Calculated properties

## aqueous [Ce(C10H12N2O8)(H2O)2]⁻, distorted dodecahedral, doublet, ligand bound by 2 amine N and 4 carboxyl O; ligand, in any protonation state: ethylenediaminetetraacetate
B3LYP-D4/C-PCM with no outer waters results
shortest cerium–carboxyl oxygen bond length: 2.423 Å
length of the longest cerium–carboxyl oxygen bond: 2.465 Å
shortest bond length from Ce to the ligand's amine N: 2.742 Å
longest bond length from Ce to the ligand's amine N: 2.752 Å
distance between cerium and the coordinated water oxygen: 2.643 Å